r²SCAN gives MgAgAl3 (P21/m) a DOS at the Fermi level of 0.28 per eV per atom.